First-principles data

compound & space group & system & measured & functional & result \\
\hline
cubic Ba2CoO6Ta & Fm-3m & Sn_Ta, 1-in-4 replacement & - & r²SCAN & DOS within ~0.4 eV of EF 0.220 states/eV per atom; spin polarization near the Fermi level -48.28 %; M_tot per cell 16.88 μB; max. atomic spin moment ms 3.182 μB \\
orthorhombic ordered ZnSe0.125Te0.875 & Pmm2 & - & - & r2SCAN+D3(BJ)-ATM & mean atomic volume 27.4 Å³ per atom \\
Ag2TlAsS4 & I222 & (010) surface, 10.1 Å film & - & r²SCAN & valence band maximum below the vacuum level 5.40 eV \\
Mn2Co5 & C2/m & - & - & SOGGA & DOS within ~0.4 eV of EF 1.328 states/eV per atom; spin polarization near the Fermi level -31.20 %; max. atomic spin moment ms 1.609 μB \\
rhombohedral Fe2LaO6Sc & R3 & neutral Sc_Fe (site 1 of 2), 40-atom supercell & - & HSE & theoretical largest gap near EF 2.643 eV; theoretical HOMO-LUMO energy gap ΔEHL 2.643 eV; M_tot per cell 35 μB; max. atomic spin moment ms 4.135 μB \\
γ-GaSe & R3m & Co substituting for Se (site 2 of 2), 1 in 14 & - & TM & M_tot per cell 1 μB; max. atomic spin moment ms 1.307 μB \\
rock-salt CdSe & - & Bi_Se, 1-in-16 replacement & - & PET-OMat-S+D3(BJ) (machine-learned potential) & substitutional energy 2.16 eV \\
ZrNiSi2 & Cmcm & (100) surface, 9.2 Å film & - & GGA-PBEsol & theoretical VBM–CBM gap 0.00 eV \\
monoclinic AlInSe3 & Cc & - & - & HSE & theoretical VBM–CBM gap 2.19 eV \\
hexagonal InLa3Ru(10-10) slab & P63/mmc & slab thickness = 13.0 Å & - & r2SCAN+rVV10 & work function Φ 3.02 eV \\
trigonal Mg6Pd2Zn & P-3m1 & Sn_Mg (next to 3 Mg, 3 Pd and 1 Zn), 1-in-24 replacement & - & GGA-PBEsol & substitutional energy -0.27 eV \\
wurtzite MgSe & P63mc & C substituting for Se, 1 in 24 & - & LDA & M_tot per cell 1.997 μB \\
PtS2 & Pbca & sheet, 4 layers & - & r2SCAN+rVV10 & energy of cleavage 0.41 J/m^2 \\
MnFeNiGa & F-43m & - & - & GGA-PBEsol & DOS within ~0.4 eV of EF 0.743 states/eV per atom; spin polarization near the Fermi level 53.68 %; max. atomic spin moment ms 2.735 μB; magnetocrystalline anisotropy energy (MAE, easy axis positive) 0.000 meV atom⁻¹; MCA energy density (+ easy axis, − easy plane) 0.000 MJ/m³; orbital magnetic moment of the most magnetic element 0.016 μB \\
Cs2MnBr6 & - & (111) film, about 12 Å thick (on the ordered crystal's own axes), with K for the outermost Cs & - & r²SCAN & valence band maximum below the vacuum level 6.54 eV \\
stannite Cu2CdGeSe4 & I-42m & - & a = 5.748, c = 11.053 Å (α, stannite type) & HSE & lattice parameter a 5.795 Å; unit-cell parameter c 11.15 Å \\